{"formula": "clean (110) surface of InP", "case": "surface P atom (bonded to In, and to F and Cl of the adsorbate; 1.8 Å above the adsorbate-free surface's top heavy atom) beside reacted ClF3 (split into Cl (on In and P), 2 × F (on In) and F (on P)), 0.68 nm⁻² coverage", "xc": "PBEsol ΔSCF on r²SCAN+rVV10 geometries", "remark": "its lab check passed, but had no case like this; other products may be lower; less sure, as electrons probably drifted into a level that the hole pulls down", "binding energy Eb of the phosphorus 2p3/2 level with respect to the vacuum level of the surface without adsorbates (calibrated to one measured line) [eV]": 136.50, "phosphorus 2p3/2 core-electron binding energy shift (ΔCEBE) from the same level in the substrate [eV]": 2.99}